[DFT-r2SCAN] amorphous InGaZnO4 of low density (5.24 g/cm³), O atom (bonded to 1 In and 2 Ga; 2.70 Å from the defect) at interstitial H (charge +1; as a hydroxyl; nearest metals Ga at 2.5 Å, Zn at 2.7 Å, In at 2.9 Å, Ga at 3.0 Å and In at 3.0 Å) (remark: not checked against measurements; a learned potential made the glass; without the cell's charged background, about 0.2 eV higher per unit of positive charge; with the core hole its sign may differ): initial-state O 1s binding-energy shift (relative to its element's mean in the defect-free film) = 0.39 eV, initial-state O 1s binding-energy shift (relative to the same atom without the defect) = 0.23 eV
[DD-PBE0 on HSE06 geometries] quartz (silica) (space group P3221, trigonal), interstitial gold atom, q = 0, S = 1/2, approximately C1 symmetry (remark: this charge is never the stable one): net spin on all the Au atoms = 0.43 electrons, net spin on all the O atoms = 0.47 electrons, net spin on all the Si atoms = 0.10 electrons